Simulation summary

Calculations on Tb2Ta2C3 (space group R-3m, rhombohedral) with r2SCAN meta-GGA (remark: 4f moments left out) yield a net moment of 0.00 μB/atom. Calculations on InTaO3 (space group C2/m, monoclinic) with HSE06 hybrid DFT yield a net moment of 0.00 μB/atom. Calculations on orthorhombic BeSiN2 (space group Pna21, orthorhombic) with r2SCAN meta-GGA yield a net moment of 0.00 μB/atom. With r2SCAN+rVV10, we obtain for CsCl-type OsAl a net moment of 0.00 μB/atom.